Simulation summary

ZrAg2Sr2Se3S2 (C2/m, No. 12) was studied in DFT (PBEsol), where its energy of formation equals -1.28 eV/atom. Within HSE06 hybrid DFT, TiCu3Ag5 intermetallic (Imm2, No. 44) (remark: doubtful: it includes the strain energy of another functional's geometry) is found to have an energy of formation of 0.13 eV/atom. Within MACE-MPA-0 (machine-learned potential), VFe2Pd4Pt2 (C2/m) is found to have an energy of formation of -0.25 eV/atom. Within DFT-LDA, Mg2Ge2SbAs2P (C2, No. 5) is found to have an energy of formation of -0.20 eV/atom. Within MACE-MPA-0 (machine-learned potential), RuCo2Ni2Al5 (Cm) is found to have an energy of formation of -0.63 eV/atom. Zn4HgSeS3Te (Pm, No. 6) was studied in DFT (PBEsol), where its energy of formation equals -0.54 eV/atom. IrLaGeN (P4/nmm, No. 129) was studied in SevenNet-l3i5 (machine-learned potential), where its energy of formation equals -0.88 eV/atom. cesium bismuth oxide (Cs4Bi2O5) (Cm, No. 8) was studied in MACE-MPA-0+D3(BJ) (machine-learned potential), where its energy of formation equals -1.50 eV/atom.